With r²SCAN+U, we obtain for MoSrCsF<sub>6</sub> (Imma) a site-resolved magnetic moment (Mo) of 1.71 Bohr magnetons.